| compound | symmetry | case | functional | remark | ionization potential [eV] |
|---|---|---|---|---|---|
| (1 0 0)-oriented β-lithium gallate surface | - | film thickness 13.5 Å | DFT-PBEsol | - | 5.73 |
| GST124 (GeSb2Te4) | - | bismuth at the antimony position (Bi_Sb) (site 1 of 2) in a sheet, 1 in every 8 substituted | MS2 | doubtful | 4.64 |
| Bi2Sb2Se3Te3 | No. 8 | nanosheet, number of layers: 2 | r²SCAN+rVV10 | doubtful | 5.57 |
| (1 1 0)-oriented Pb2SSe surface | No. 123 | film thickness 9.0 Å | DFT-r2SCAN | - | 4.54 |